| compound | space group | system | theory | remark | result |
|---|---|---|---|---|---|
| the aqueous cleavage of the Sc-O bond of Sc(OH)2(H2O)-OSc(OH)2(H2O) (a cluster model of Sc2O3) by HF with H3O⁺ | - | 3 further explicit waters, etchant at 1 mol/L, its parts already together, a path on which the metal first binds the new group | LC-ωPBE-D3(BJ)/SMD//B3LYP-D4 | this method missed its lab check; includes the metal's uptake of water; the metal may hold too few waters; forms with a further bridge, which can be much lower, were left out | ΔG of the reactant complex vs. separated reactants (25 °C) -138.9 kJ/mol; Gibbs free energy of the first transition state (Sc-F bond formation) relative to the separated reactants at 25 °C -97.7 kJ/mol; intermediate free energy referenced to the free reactants (bond not yet broken, entering group other than water bonded to the metal, 25 °C) -173.9 kJ/mol; Gibbs free energy of TS2 (Sc–O bond cleavage) relative to the separated reactants at 25 °C -118.9 kJ/mol; G_rel of the product complex (25 °C, reference: infinitely separated reactants) -131.5 kJ/mol |
| dissociation of SiIOC(CH3)(CHC(CH3)(O))* into acac* and SiI* on Si-terminated NiSi2(111) | - | acac: acetylacetonate | RPBE//rev-vdW-DF2 | not checked against measurements | reaction energy E_rxn, non-interacting separate adsorbates 0.27 eV |
| Ti_Zr defect in a free-standing 1T-ZrSe2 monolayer | - | - | r²SCAN+rVV10 with spin–orbit coupling | such values missed their lab check | (2+/0) defect level above the top of the valence band -0.73 eV; (2+/0) defect level below the bottom of the conduction band 1.42 eV; position of the +2/0 defect transition level relative to E_vac -6.56 eV; (0/−) defect level above the top of the valence band 0.72 eV; (0/−) defect level below the bottom of the conduction band -0.03 eV; position of the 0/-1 defect transition level relative to E_vac -5.11 eV |
| one Cl atom on suspended graphene with a hexagonal hexavacancy whose 6 edge carbons are substituted with N | - | - | HSE06-D3(BJ) on r²SCAN+rVV10 geometries | barely checked against measurements | Eb (most stable site, vs. free atom, positive when bound) 0.44 eV; energy relative to ½ Cl2 (at its deepest site) 0.87 eV |
| Ga-substituted Pbca Hf0.5Zr0.5O2 (antipolar orthorhombic), Ga/(all cations) = 6.25%, compensating O vacancy site fraction = 1.56% | - | epitaxial constraint: polar phase (001), biaxial strain -3%, orientation of lowest energy for this phase, 1 SQS, Hf15Zr15Ga2O63 | HSE06 on r²SCAN+rVV10 geometries | not checked against measurements | total energy difference with respect to the Pca2_1 ferroelectric film -68.6 meV per formula unit |
| reaction Ni(CH3N(CH3)CH2CHN(CH3)CH3)* → Ni* + CH3N(CH3)CH2CHN(CH3)CH3* on Ni-terminated δ-Ni2Si(100) (axes b < a < c) | - | - | harmonic transition-state theory on r²SCAN+rVV10//rev-vdW-DF2 | the same calculation in rev-vdW-DF2 missed its lab check on barriers | lg(k_fwd/s⁻¹) at 200 °C 4.4; lg(k_fwd/s⁻¹) at 300 °C 5.9; lg(k_fwd/s⁻¹) at 400 °C 7.0; log10 kb (s⁻¹ per site, unit coverages) at 300 °C 7.4 |
| Mo(110), with half a layer of O in threefold hollows (2×1) | - | F atom (bonded to 3 Mo of the surface; one of 2 alike) of reacted XeF2 (split into Xe (with no bond to the surface) and 2 × F (on Mo)), coverage 0.89 per nm² | r²SCAN on r²SCAN+rVV10 geometries | other products may be lower | ground-state partial charge on F from Bader analysis -0.72 e; Bader charge of F with the core hole (hole charge included) -0.06 e; extra electrons in the adsorbate's Bader volumes with the core hole relative to the ground state (overestimate of charge transfer) 0.36 |
| InGaZnO4 quenched into the amorphous state at 3 K ps⁻¹ | - | O atom (bonded to 2 In and 1 Ga; 3.30 Å from the defect) at an O vacancy (charge 0; the missing O was bonded to 1 In, 1 Ga and 2 Zn; nearest metals In at 1.5 Å, Ga at 1.8 Å, Zn at 2.2 Å, Zn at 2.7 Å and Ga at 3.5 Å) | HSE06 on r²SCAN geometries | such values missed their lab check; a learned potential made the glass; includes a lasting rearrangement of the glass | electric quadrupole coupling constant C_Q of the O-17 nucleus 3.95 MHz |
| alpha-Al2O3 | R-3c | P on O's site, charge 0, spin 1/2, about C2 symmetry | HSE06 | - | total spin population on the Al atoms 0.10 electrons; total spin population on the O atoms 0.26 electrons; total spin population on the P atoms 0.64 electrons |
| β-Si3N4(0001) surface terminated with 6.0 OH nm⁻² and 6.0 NH nm⁻² | - | reaction O-H* + Hf(MeCp)2Me(OMe) → O-Hf(MeCp)2(OMe)* + CH4 (Hf(MeCp)2Me(OMe) = methoxo(methyl)bis(methylcyclopentadienyl)hafnium), 10 Pa gas pressure, 1.50 nm² cell | transition-state theory on rev-vdW-DF2//r²SCAN+rVV10 | this method missed its lab check on sticking probabilities; a lower path may exist; the slab has a lower form; with estimated vibrations | log10 of the net rate per site in s⁻¹ at 150 °C, ignoring competing reactions 0.2; log10 of the net rate per site in s⁻¹ at 250 °C, ignoring competing reactions -0.2; log10 of the net rate per site in s⁻¹ at 350 °C, ignoring competing reactions -0.4; log10 of the net rate per site in s⁻¹ at 450 °C, ignoring competing reactions -0.5 |
| Rh | Fm-3m, #225 | under isotropic tensile stress | r2SCAN | not checked against measurements; run without spin, though a magnetic state lies lower at the highest stress; approximate; only a few wavevectors were tested | true stress at the onset of the first instability (soft phonon mode) 36.3 GPa; average nominal linear strain at the onset of instability 8.8 % |
| NiSi | Pnma | randomly placed P atoms on Si sites, 3.1 per 100 lattice sites, or 6% of the Si sites | PBEsol | - | rms displacement u_rms of atoms from their lattice sites 0.03 Å; largest principal strain against the perfect crystal at equal volume (in any cell, uncertain by up to 2 points) 1.9 % |